DFT results

MACE-MPA-0 (machine-learned potential) predicts that Ca6 Hf1 O8 (#225) has a G_VRH of 68.53 GPa, a Hill Young's modulus EH of 168.2 GPa, a second-order elastic constant C11 of 185.6 GPa, a second-order elastic constant C12 of 61.54 GPa, a second-order elastic constant C44 of 73.24 GPa and a ν_VRH of 0.228.

rVV10 predicts that a 2D sheet of I1 Sb1 Zn1 (#63) (2 layers thick) has a calculated energy gap of 0.4 eV.

DD-RSH-CAM gives Cd1 S3 Zn2 (#8) a calculated largest eigenvalue gap in the neighborhood of the Fermi level of 3.444 eV and a calculated occupied-unoccupied gap of 3.444 eV.

r2SCAN meta-GGA predicts that the (100) surface of Nb2Fe (I4/mmm) (6.2 Å film) has an avg. NN distance rNN of 2.606 Å, a geometric slab thickness excluding atomic radii of 4.531 Å and a shortest interatomic contact of 2.566 Å.

HSE06 hybrid DFT gives Mg5 S9 Sb1 Zn3 (#1) (closely spaced dopants) a unit-cell parameter a of 9.127 Å, a b lattice parameter of 8.873 Å, a lattice parameter c of 11.16 Å and a d_min(Sb–Sb) of 2.937 Å.

DFT-LDA gives a neutral Ge vacancy (4-fold site) in Ru3Ge7 (Im-3m) (40-atom cell, Ge-rich) (remark: doubtful: it includes the strain energy of another functional's geometry) a formation energy of 2.6 eV.

HSE06 hybrid DFT predicts that a (11-20) slab of K1 O2 Y1 (#194) (5.1 Å thick film) has a calculated lowest direct band-gap energy E_dir of 2.726 eV.

PET-MAD-S 1.6 (machine-learned potential) predicts that Ti2NbCN2 (I4/mmm) has a volume of 10 Å³/atom.

DFT-LDA predicts that a (100) slab of Ba2 Bi2 Sn1 (#127) (21.0 Å thick film) has a work function of 3.1 eV.

BLYP predicts that a (001) slab of Au2 Hf1 Pd1 (#59) (20.0 Å thick film) (remark: doubtful: it includes the strain energy of another functional's geometry) has a γ_surf of 0.7 J/m^2.

r2SCAN meta-GGA predicts that Co4 Pt3 (#139) has a near-Fermi-level density of states (DOS, window half-width ≈ 0.2 eV) of 0.787 states/eV per atom, a spin polarization around the Fermi energy of -61.39 % and a highest spin moment of any atom of 2.076 μB.

TM predicts that La1 O3 Y1 (#187) has a volume of 21 Å³/atom.

TASK predicts that Al2 O6 Pb1 Zr1 (#146) has a calculated largest eigenvalue gap in the neighborhood of the Fermi level of 4.313 eV and a calculated occupied-unoccupied gap of 4.313 eV.

HSEsol gives Ti2Cu3Al3 (Pmmm) a near-Fermi-level density of states (DOS, window half-width ≈ 0.4 eV) of 0.538 states/eV per atom.

r2SCAN+SOC predicts that a Sb dopant on a Pt site in A15 V₃Pt (on 1 of 8 sublattice sites) (remark: doubtful: it includes the strain energy of another functional's geometry) has a ΔE_sub of 1.1 eV.

HSE06 hybrid DFT gives a neutral Rh-on-Ga antisite defect (5-fold site) in ordered CaRh₂In₀.₅Ga₁.₅ (#115) (supercell size: 30 atoms) a near-Fermi-level density of states (DOS, window half-width ≈ 0.4 eV) of 0.360 states/eV per atom.